At the DFT-r2SCAN level, Sc₂CuAgO₄ (P2/m) shows an E_mix (ref. ScCuO₂ and ScAgO₂, both R-3m) of 16.61 meV atom⁻¹. At the DFT-PBEsol level, Sc₄Cu₃AgO₈ (R-3m) shows an E_mix (ref. ScCuO₂ and ScAgO₂, both R-3m) of 12.31 meV atom⁻¹ and a hole effective mass (harmonic mean over directions) of 0.905 m_0. At the DFT-PBEsol level, Sc4CuAg3O8 (R-3m) shows an E_mix (ref. ScCuO₂ and ScAgO₂, both R-3m) of 11.78 meV atom⁻¹ and a hole effective mass (harmonic mean over directions) of 0.833 m_0.